Crystal, Space group, Theory, Remark, E_form [eV/atom]
Zn4S3Te, "I-42m, no. 121", HSE, -, -0.82
BaPbAl4O8 (barium lead aluminum oxide), "Pm, no. 6", HSE, -, -2.91
SnRbCl2I, "P21/m, no. 11", GGA-PBEsol, -, -1.33
Ba4ZrTa2RuO12, R-3m, BEEF-vdW, doubtful: it includes the strain energy of another functional's geometry, -2.88